First-principles data

r²SCAN predicts that L21 Ag2InTm has an interband ε2 (3 eV) of 11 and an interband ε2 (5 eV) of 6.9.
r²SCAN gives La4Zn3Si5 [P-6m2] an interband ε2 (3 eV) of 12 and an interband ε2 (5 eV) of 9.4.
r²SCAN gives LaRuSi [P4/nmm] an interband ε2 (3 eV) of 14 and an interband ε2 (5 eV) of 9.6.
r²SCAN+rVV10 predicts that PbIrBr6 [C2/m] has an interband ε2 (3 eV) of 2.1 and an interband ε2 (5 eV) of 8.0.
r²SCAN gives AsRu5V2 [Pbam] an interband ε2 (3 eV) of 33 and an interband ε2 (5 eV) of 11.
r²SCAN gives B4Ba2Pd5 [C2/m] an interband ε2 (0.5 eV) of 20, an interband ε2 (0.75 eV) of 12, an interband ε2 (1 eV) of 12, an interband ε2 (1.25 eV) of 13, an interband ε2 (1.5 eV) of 13 and an interband ε2 (2 eV) of 15.
r²SCAN predicts that GaRhZr2 [P21/m] has an interband ε2 (3 eV) of 14 and an interband ε2 (5 eV) of 10.
r²SCAN predicts that GaGeHf2 [P21/m] has an interband ε2 (0.5 eV) of 17, an interband ε2 (0.75 eV) of 19, an interband ε2 (1 eV) of 23, an interband ε2 (1.25 eV) of 20, an interband ε2 (1.5 eV) of 18 and an interband ε2 (2 eV) of 19.
r²SCAN gives Ge3InSr4 [Pmm2] an interband ε2 (3 eV) of 11 and an interband ε2 (5 eV) of 5.3.
r²SCAN predicts that SrMg4Ga2 [Cmmm] has an interband ε2 (3 eV) of 11 and an interband ε2 (5 eV) of 2.3.
r²SCAN gives Cd2In2Pd3 [R-3m] an interband ε2 (0.5 eV) of 61, an interband ε2 (0.75 eV) of 56, an interband ε2 (1 eV) of 49, an interband ε2 (1.25 eV) of 29, an interband ε2 (1.5 eV) of 16 and an interband ε2 (2 eV) of 5.5.
r²SCAN gives CaAg2Au10 [Fmmm] an interband ε2 (0.5 eV) of 114, an interband ε2 (0.75 eV) of 63, an interband ε2 (1 eV) of 42, an interband ε2 (1.25 eV) of 23, an interband ε2 (1.5 eV) of 15 and an interband ε2 (2 eV) of 7.6.
r²SCAN predicts that Mg6Pt [Cmcm] has an interband ε2 (0.5 eV) of 101, an interband ε2 (0.75 eV) of 84, an interband ε2 (1 eV) of 48, an interband ε2 (1.25 eV) of 32, an interband ε2 (1.5 eV) of 28 and an interband ε2 (2 eV) of 14.
r²SCAN+rVV10 gives BaP2Sn2 [R-3m] an interband ε2 (3 eV) of 24 and an interband ε2 (5 eV) of 7.0.
r²SCAN predicts that CuCr2Se4 [Fd-3m] has an interband ε2 (3 eV) of 8.6 and an interband ε2 (5 eV) of 8.5.
r²SCAN predicts that Mg2Zn15Ga2 [R-3m] has an interband ε2 (0.5 eV) of 211, an interband ε2 (0.75 eV) of 116, an interband ε2 (1 eV) of 72, an interband ε2 (1.25 eV) of 61, an interband ε2 (1.5 eV) of 51 and an interband ε2 (2 eV) of 39.